Simulation summary

At the r2SCAN level, As₂O₈RbSb in P-3, #147 shows a Rb-site Vzz of 5.74 ×10²¹ V/m², a ηQ(Rb) of 0.00, an abs(CQ) for Rb of 18.5 MHz, a highest ν_NQR(Rb) of 9.27 MHz, a Sb-site Vzz of -1.40 ×10²¹ V/m² and a ηQ(Sb) of 0.00.

At the r2SCAN level, Co₅Ti₆ in Cmmm, #65 shows a net magnetic moment μ of 0.2 Bohr magnetons per atom.

At the r2SCAN level, F₆RuSr in P-1, #2 shows a closest Ru–F contact distance of 1.88 angstrom and a closest Sr–F contact distance of 2.66 angstrom.

According to r2SCAN+rVV10, Y7BiSe5 in Cmcm has a heat of formation of -1.8 eV per atom.

At the r2SCAN level, FeSb₅Ti₁₀ in I422, #97 shows a number of electrons in occupied 3d states per Ti atom of 3.0, a mean energy of the filled titanium 3d states measured from the Fermi level of -1.43 eV, a number of electrons in occupied 3d states per Fe atom of 6.7, a mean energy of the filled iron 3d states measured from the Fermi level of -2.47 eV, a number of electrons in occupied 5s states per Sb atom of 1.5 and a mean energy of the filled antimony 5s states measured from the Fermi level of -10.49 eV.

According to r2SCAN, Au₄In₄Mg₃ in Immm, #71 has a density of states at the Fermi energy including spin-orbit interaction of 0.34 per eV per atom.

According to r2SCAN+rVV10, Br₃Ce₃Ga in Pm-3m, #221 has a largest local spin moment inside an integration sphere of 1.09 μB.

According to r2SCAN, CaCu3Ga4 in P4/mmm has a Cu–Cu nearest-neighbor distance of 2.42 angstrom, a closest Cu–Ga contact distance of 2.48 angstrom and a closest Ca–Cu contact distance of 3.13 angstrom.

According to r2SCAN, NbPt5Zn4 in P4/mmm (remark: metallic, and in good metals electrons carry most of the heat) has a ratio of bulk to shear moduli (K/G) of 2.57, a longitudinal elastic wave velocity (vl) of 4.53 km/s, a transverse wave speed cT of 2.29 km/s, an average sound velocity of 2.57 km/s, a Debye temperature (ΘD) of 314 K and an amorphous limit of the lattice thermal conductivity of 0.85 W/(m K).

At the HSE06 level, Br₈CsCu₂Ni in C2/m, #12 shows a largest absolute integrated magnetization in any Ni atomic sphere of 1.56 μB, a largest absolute integrated magnetization in any Cu atomic sphere of 0.59 μB and a largest absolute integrated magnetization in any Br atomic sphere of 0.14 μB.

According to r2SCAN, BCa₂Pt₆Zn in R-3m, #166 has an ε2^inter(3 eV) of 13 and an ε2^inter(5 eV) of 5.5.

At the r2SCAN+U level, CrF₆MnNa in P321, #150 shows a saturation magnetic polarisation Js of 0.60 T. As measured, CrF6MnNa (phase not stated) has a saturation moment per atom of 0.67 μB (4.2 K).

At the HSE06 level, Ca₃P₂Pt in Pnma, #62 shows a calculated bandgap of 0.4 eV.

At the r2SCAN shifted to the HSE06 gap level, Sr4Nb3O10(PO4) in P1 shows a n (λ = 589 nm, E at 21° to a) of 1.99, a n (λ = 589 nm, E at 42° to c) of 2.00 and a refractive index at 589 nm in a direction 40° from the b axis of 2.07.

At the r2SCAN level, Al₁₂Ca₂Pd in P4/nbm, #125 shows a 3d-projected local density of states at the Fermi level per eV per calcium atom of 0.29, a 4d-projected local density of states at the Fermi level per eV per palladium atom of 0.055 and a 3p-projected local density of states at the Fermi level per eV per aluminum atom of 0.25.

At the r2SCAN level, InSbTi₆ in Pm-3, #200 shows an ε2^inter(0.5 eV) of 46, an ε2^inter(0.75 eV) of 43, an ε2^inter(1 eV) of 34, an ε2^inter(1.25 eV) of 30, an ε2^inter(1.5 eV) of 30 and an ε2^inter(2 eV) of 23.

According to r2SCAN, the 121Sb Mössbauer spectrum of Hf5Ge2Sb2 in Cmce has a δIS (Sb, rel. to InSb) of 1.91 mm/s, an antimony nuclear quadrupole coupling e²Qq of -2.99 mm/s, a Sb-site Vzz of 6.81 ×10²¹ V/m² and a ηQ(Sb) of 0.41.

At the r2SCAN level, F₆NaP in Fm-3m, #225 shows an electron effective mass m* of 0.66 m_0.

According to r2SCAN, Na₅PuS₅ in C2/m, #12 has a closest Pu–S contact distance of 2.59 angstrom and a closest Na–S contact distance of 2.68 angstrom.

According to r2SCAN+rVV10, AuBi₆Rh in R-3, #148 has a reflectance at 450 nm of 66 %, a reflectance at 550 nm of 68 %, a reflectance at 633 nm of 70 % and a reflectance at 650 nm of 71 %.

According to r2SCAN, InMo₂NaO₈ in P-1, #2 has a C24 of -4.9 GPa, a C25 of -5.4 GPa, a C26 of -7.4 GPa, a C34 of -0.9 GPa, a C35 of 5.9 GPa and a C36 of -1.1 GPa.

At the r2SCAN level, Hf₅NSi₃ in P6₃/mcm, #193 shows a density of states at the Fermi energy including spin-orbit interaction of 0.31 per eV per atom and a cohesion energy calculated with SO coupling of 6.53 eV per atom.

At the r2SCAN level, Ba₃CdO₈Si₂ in P-3m1, #164 shows a calculated bandgap of 4.6 eV.

At the r2SCAN level, GeNi₂Pt in P4/mmm, #123 shows an avg. Bader vol. (Ni) of 10.4 Å^3, an avg. Bader vol. (Pt) of 16.9 Å^3 and an avg. Bader vol. (Ge) of 12.2 Å^3.